Compound  Symmetry  Case  Method  Remark  top zone-centre optical mode [cm⁻¹]
As2O2Te  #139  -  PBEsol  without LO-TO splitting  394
C18H12N6NiS4  #2  pressure: 3 GPa  rVV10  doubtful: the cell isn't fully relaxed; without LO-TO splitting  3271
Sn4BiAs2  P1  -  PET-OMat-S (machine-learned potential)  without LO-TO splitting  193
USn  #166  ε_[0001] = +0.8%, uniaxial  MACE-MPA-0 (machine-learned potential)  without LO-TO splitting  138
CoHfF6  #148  -  PET-OMat-S (machine-learned potential)  without LO-TO splitting  653
Rb2LiInH6  #225  -  HSE06  without LO-TO splitting  1353
Sr2Li2TiSe5  C2/m  -  SevenNet-l3i5 (machine-learned potential)  without LO-TO splitting  365
Mo3GaC2  #194  -  HSE06  without LO-TO splitting  681